formula & case & method & remark & result \\
\hline
non-crystalline Al2O3 with 7.2 surface OH groups per square nanometer & reaction O-[C4H12NSi]* + HfCl4 → O-HfCl3* + [C4H12NSi]Cl at a full inhibitor layer of bis(dimethylamino)dimethylsilane (bound by SiMe2(NMe2)2 + H* → SiC4H12N* + C2H7N; 1.8 per nm²), surface cell area 1.11 nm² & r²SCAN+rVV10 & an unconfirmed saddle; one patch of a glass that a learned potential made; the slab has a lower form & reacting Si···Cl separation at the transition state 2.17 Å; reacting Hf···O separation at the transition state 2.47 Å; reacting Si···O separation at the transition state 2.21 Å; reacting Hf···Cl separation at the transition state 2.67 Å \\
amorphous SiO2 with 4.1 OH per nm² & reaction O-[C3H9Si]* + WCl5 → O-WCl4* + [C3H9Si]Cl at a full inhibitor layer of (dimethylamino)trimethylsilane (bound by SiMe3(NMe2) + H* → SiC3H9* + C2H7N; 2.8 per nm²), 1.45 nm² cell & r²SCAN+rVV10 & one patch of a glass that a learned potential made; the slab has a lower form & reacting Si···Cl separation at the transition state 2.76 Å; reacting W···O separation at the transition state 2.02 Å; reacting Si···O separation at the transition state 2.41 Å; reacting W···Cl separation at the transition state 2.42 Å \\
amorphous Ta2O5 with 4.7 OH per nm² & reaction O-[C3H9Si]* + MoCl5 → O-MoCl4* + [C3H9Si]Cl at a full inhibitor layer of (dimethylamino)trimethylsilane (bound by SiMe3(NMe2) + H* → SiC3H9* + C2H7N; 3.9 per nm²), 1.27 nm² cell & r²SCAN+rVV10 & an unconfirmed saddle; one patch of a glass that a learned potential made; other bonds change too; the slab has a lower form & reacting Si···Cl separation at the transition state 2.40 Å; reacting Mo···O separation at the transition state 1.78 Å; reacting Si···O separation at the transition state 1.98 Å; reacting Mo···Cl separation at the transition state 2.51 Å \\
amorphous HfO2 with 6.7 OH per nm² & reaction O-[C3H9Si]* + HfCpCl3 → O-Hf(C5H5)Cl2* + [C3H9Si]Cl (HfCpCl3 = trichloro(cyclopentadienyl)hafnium) at a full inhibitor layer of (dimethylamino)trimethylsilane (bound by SiMe3(NMe2) + H* → SiC3H9* + C2H7N; 2.5 per nm²), less one molecule per cell,, 1.19 nm² cell & r²SCAN+rVV10 & one patch of a glass that a learned potential made & reacting Si···Cl separation at the transition state 2.43 Å; reacting Hf···O separation at the transition state 2.04 Å; reacting Si···O separation at the transition state 2.16 Å; reacting Hf···Cl separation at the transition state 2.58 Å \\